ordered InTe<sub>0.5</sub>S<sub>0.5</sub> (space group P4/mmm, #123)
functional: PBEsol
near-Fermi-level density of states (DOS, window half-width ≈ 0.2 eV): 0.361 states/eV per atom
average electron speed at the Fermi level: 8.993 10⁵ m/s

rock-salt zirconium nitride, biaxial ε<sub>∥</sub> = +2.4%, (001) plane
functional: LDA
near-Fermi-level density of states (DOS, window half-width ≈ 0.2 eV): 0.340 states/eV per atom
average electron speed at the Fermi level: 9.858 10⁵ m/s

Se<sub>4</sub>TaW (space group P-6m2, #187), lattice parameters set to TaWS<sub>4</sub> values
functional: PBE
near-Fermi-level density of states (DOS, window half-width ≈ 0.2 eV): 0.463 states/eV per atom

ReTiS4, 2D form, -0.75% biaxial strain in its plane
functional: PBEsol
near-Fermi-level density of states (DOS, window half-width ≈ 0.2 eV): 0.345 states/eV per atom
strain energy E<sub>s</sub>: 1.790 meV/atom
average in-plane stress (tensile positive): -1.127 N/m

PdIr3SiGe3 (space group Pm)
functional: PBEsol
near-Fermi-level density of states (DOS, window half-width ≈ 0.2 eV): 0.291 states/eV per atom

MoS<sub>2</sub>Se<sub>2</sub>V (space group P3m1, #156), biaxial ε<sub>∥</sub> = -1.5%, (0001) plane
functional: PBE+D3(BJ)
remark: doubtful: the average over energy may be far from the value at the Fermi level itself, and can even change the other way
near-Fermi-level density of states (DOS, window half-width ≈ 0.2 eV): 0.291 states/eV per atom
spin polarization P close to the Fermi level: -26.03 %

NaPt3B (space group P6/mmm)
functional: LAK
near-Fermi-level density of states (DOS, window half-width ≈ 0.2 eV): 0.284 states/eV per atom

ordered Sn<sub>0.5</sub>Ge<sub>0.25</sub>Si<sub>0.25</sub> (space group R3m, #160), -3% axial strain along [0001] at fixed cross-section
functional: LDA
near-Fermi-level density of states (DOS, window half-width ≈ 0.2 eV): 0.188 states/eV per atom
uniaxial stress (tension positive): -3.679 GPa

IrO<sub>4</sub>Ru (space group Cmmm, #65)
functional: LDA
near-Fermi-level density of states (DOS, window half-width ≈ 0.2 eV): 0.472 states/eV per atom
shear modulus (VRH average): 105.1 GPa
E<sub>VRH</sub>: 284.4 GPa
Hill-averaged Poisson ratio: 0.354
polycrystalline longitudinal elastic wave velocity v<sub>l</sub>: 6.911 km s⁻¹
polycrystalline shear wave velocity: 3.289 km s⁻¹

rock-salt tantalum carbide
functional: PBEsol
near-Fermi-level density of states (DOS, window half-width ≈ 0.2 eV): 0.312 states/eV per atom
average electron speed at the Fermi level: 9.633 10⁵ m/s

N<sub>3</sub>TiZr<sub>2</sub> (space group P-3m1, #164), lattice parameters set to HfZr<sub>2</sub>N<sub>3</sub> values
functional: AM05
near-Fermi-level density of states (DOS, window half-width ≈ 0.2 eV): 0.390 states/eV per atom

Co2NF (space group R3m)
functional: PBEsol
remark: doubtful
near-Fermi-level density of states (DOS, window half-width ≈ 0.2 eV): 0.439 states/eV per atom
spin polarization P close to the Fermi level: -0.41 %